First-principles data

With r²SCAN + a Boltzmann size-effect model, we obtain for CaNi2P2 [I4/mmm] ((100) single crystal, in-plane transport perpendicular to [010], fully diffuse surface scattering (p = 0)) (remark: not checked against measurements; its bulk resistivity comes from a calculation that missed its lab check) a thin-film resistivity at 295 K (5 nm thick) of 16.7 μΩ cm, a thin-film resistivity at 295 K (10 nm thick) of 13.3 μΩ cm and a thin-film resistivity at 295 K (20 nm thick) of 11.3 μΩ cm.
With r²SCAN-D4//ωB97X-D3(BJ), we obtain for the gas-phase dissociative electron attachment e⁻ + SiF(NHMe) → Si(NHMe)⁻ + F (remark: not checked against measurements; a ground state's spin is unsure) a thermochemical threshold energy at 0 K of 6.00 eV.
Calculations on Fe on the Ti site in rutile TiO2 [P4_2/mnm] (charge q = +2, electron spin 2, symmetry ≈ Cs) with PBEsol on HSE06 geometries yield a net spin on all the Fe atoms of 2.17 electrons, a net spin on all the O atoms of 1.88 electrons and a net spin on all the Ti atoms of -0.06 electrons.
With ωB97X-D3(BJ), we obtain for gaseous In(SiH3)3 (name: tris(silyl)indium) a Hirshfeld charge on the In atom of 0.32 e and a Hirshfeld charge on each silyl ligand of -0.11 e.
Calculations on one NH3 molecule in organosilicate glass (SiCOH) with two methyl groups to three Si (modelled as Si27C18O45H54) (at one cell's lowest site, centred 2.29 Å from the nearest atom of the undisturbed glass, closest contact N to Si 2.03 Å) with PBE0-D3(BJ) on r²SCAN+rVV10 geometries (remark: not checked against measurements; the glass is a bond-switching model) yield a solution energy (from the free gas, negative if bound) of -0.47 eV.
Calculations on an In atom (neighbours O at 2.01, 2.12, 2.16, 2.16 and 2.21 Å; nearest metal In at 3.08 Å; 3.91 Å from the defect) at an O vacancy (charge +1; the missing O was bonded to 3 In and 1 Zn; nearest metals In at 2.2 Å, In at 2.3 Å, Zn at 2.6 Å, In at 2.6 Å and Ga at 3.3 Å) in amorphous InGaZnO_x (In/Ga/Zn molar ratio 4/1/1) with r2SCAN (remark: a learned potential made the glass; it may ionize in a larger cell; this form is never the stable one in HSE06) yield a net s spin on the atom (in its PAW sphere) of 0.007 electrons, a net p spin on the atom (in its PAW sphere) of 0.001 electrons and a net d spin on the atom (in its PAW sphere) of 0.001 electrons.
Calculations on the 12-cation-layer α-Al2O3(10-10) slab (corundum, R-3c) in vacuum (Miller indices referred to a 4.8 × 4.8 × 13.0 Å cell, 3 HF adsorbed per 62 Å² surface cell on each side) with r²SCAN+rVV10 (remark: not checked against measurements) yield a mean bond length of F bound to 1 cation (at the surface) of 1.71 Å, a mean Bader charge of F bound to 1 cation (at the surface) of -0.85 e, a mean bond length of F bound to 2 cations (at the surface) of 1.86 Å, a mean Bader charge of F bound to 2 cations (at the surface) of -0.88 e, a mean bond length of O bound to 2 cations (at the surface) of 1.74 Å and a mean Bader charge of O bound to 2 cations (at the surface) of -1.63 e.
Calculations on the ligand transfer F* + TiCl4 → Cl* + TiFCl3, which hands Cl to a top Hf atom (originally bonded to 5 F and 1 O) on a-HfO2 with an areal fluorine density of 6.7×10¹⁴ cm⁻² (lateral cell area of 1.19 nm²) with transition-state theory on r²SCAN+rVV10 (remark: this method missed its lab check on barriers; a higher saddle may lie on the way; a lower path may exist; a more strongly bound state lies off this path; much of the barrier may be the way back from a partly reacted state; one patch of a glass that a learned potential made; the barrier may be largely the molecule's release from another site; the products lie above the transition state; the surface is metastable, as it has a lower form) yield a log10 of the rate constant of crossing the barrier in s⁻¹ (from the adsorbed state, 150 °C) of 3.1, a log10 of the rate constant of crossing the barrier in s⁻¹ (from the adsorbed state, 250 °C) of 5.0 and a log10 of the rate constant of crossing the barrier in s⁻¹ (from the adsorbed state, 350 °C) of 6.4.
Calculations on the etch step *CuI + *I → CuI2(g) (the Cu is an adatom, and takes I from the terrace) on Cu(111) with a terrace I density of 1.1 per nm² (lateral cell area of 0.88 nm²) with RPBE//r²SCAN+rVV10 (remark: not checked against measurements) yield a reaction energy (to the adsorbed products, before desorption) of -0.19 eV.
With CCSD(T)//ωB97X-D3(BJ), we obtain for the HfCl2(NH3) + Cl channel of gas-phase HfCl3(NH3) dissociation (remark: not checked against measurements) a bond dissociation energy at 0 K of 5.33 eV.
With DD-RSH-CAM, we obtain for Ti on Ge's site in GeSi3 [P-4m2] (an ordered alloy) a distance from the Ti atom to its nearest neighbour, Si (charge 0) of 2.43 Å and a displacement of the Ti atom from the lattice site (charge 0) of 0.69 Å.
Calculations on an interstitial Ti atom in GaN (charge +3, spin 1/2, about Cs symmetry, nucleus: Ga with 4 N at 1.83 to 2.21 Å, 1 Ti at 2.46 Å and 3 Ga at 2.63 to 2.72 Å, 2.46 Å from the atom with the most spin) with DD-PBE0 on HSE06 geometries yield a quadrupole coupling eQVzz/h of ⁶⁹Ga of -57.8 MHz and a net spin on the atom (in its Voronoi cell) of 0.034 electrons.